We ran GGA-PBEsol on Al7As2Sb5 (R3m) (+1% uniaxial strain along [11-20]) and found that its lowest zone-centre optic mode frequency (negative when imaginary) is 30.61 cm⁻¹.
We ran GGA-PBEsol on ScAlN2 (R-3m) and found that its lowest zone-centre optic mode frequency (negative when imaginary) is 217.2 cm⁻¹, its average lattice thermal conductivity at 300 K is 27.14 W/mK, its lattice thermal conductivity perpendicular to the c axis at 300 K is 26.98 W/mK, its lattice thermal conductivity in the c direction at 300 K is 27.46 W/mK and its average lattice thermal conductivity of the isotopically pure crystal at 300 K is 27.15 W/mK.
When orthorhombic Al5Ir (Pmmm, no. 47) (under biaxial strain of +1.6% in the (010) plane) is calculated with HISS, the lowest zone-centre optic mode frequency (negative when imaginary) is 112.6 cm⁻¹.
When CdZn3Sn2O8 (R-3m) is calculated with GGA-PBEsol, the lowest zone-centre optic mode frequency (negative when imaginary) is 82.55 cm⁻¹.
When GaAs (F-43m) is measured, the thermal conductivity is 0.46 W/(cm K) (300 K). We ran r2SCAN meta-GGA on SC16 GaAs (Pa-3) and found that its lowest zone-centre optic mode frequency (negative when imaginary) is 71.64 cm⁻¹, its average lattice thermal conductivity at 300 K is 14.43 W/mK and its average lattice thermal conductivity of the isotopically pure crystal at 300 K is 14.55 W/mK.
We ran r2SCAN+D3(BJ) on rhombohedral ZrSe2 (R-3m, no. 166) (in the ZrS2 lattice) and found that its lowest zone-centre optic mode frequency (negative when imaginary) is 33.70 cm⁻¹.
We ran r2SCAN meta-GGA on cubic GaZr4N3 (Pm-3m, no. 221) and found that its lowest zone-centre optic mode frequency (negative when imaginary) is 117.0 cm⁻¹.
We ran GGA-PBEsol on infinite-layer CuCaO2 and found that its lowest zone-centre optic mode frequency (negative when imaginary) is 114.7 cm⁻¹.
We ran GGA-PBEsol on rhombohedral ordered In0.4Al0.6As0.8Sb0.2 (R3m, no. 160) and found that its lowest zone-centre optic mode frequency (negative when imaginary) is 34.91 cm⁻¹.
When zircon-type VScO4 (at 6 GPa) is calculated with HSE06 hybrid DFT, the lowest zone-centre optic mode frequency (negative when imaginary) is 88.27 cm⁻¹.
We ran HSE06 hybrid DFT on orthorhombic ordered W0.75Mo0.25Ta2 (Immm, no. 71) (at 16 GPa) and found that its lowest zone-centre optic mode frequency (negative when imaginary) is 110.5 cm⁻¹.
We ran r2SCAN+D3(BJ) on orthorhombic SrO2 (Cmcm, no. 63) and found that its lowest zone-centre optic mode frequency (negative when imaginary) is 84.97 cm⁻¹, its direction-averaged optical dielectric constant is 2.680 and its polarization-averaged long-wavelength refractive index is 1.637.
When rhombohedral NaIF6 (R-3, no. 148) is calculated with vdW-DF-C09, the lowest zone-centre optic mode frequency (negative when imaginary) is 89.91 cm⁻¹.
When LiGeP (R3m) is calculated with PET-OMAD-S (machine-learned potential), the lowest zone-centre optic mode frequency (negative when imaginary) is -147.5 cm⁻¹.
When rhombohedral Sn4NiCo2 (R-3m, no. 166) is calculated with MACE-MPA-0 (machine-learned potential), the lowest zone-centre optic mode frequency (negative when imaginary) is 84.03 cm⁻¹.
We ran r2SCAN meta-GGA on tetragonal Ga3Sc2La (P4/mmm, no. 123) (biaxially strained by +1.6% in the (001) plane, cell otherwise fixed) and found that its lowest zone-centre optic mode frequency (negative when imaginary) is 71.65 cm⁻¹.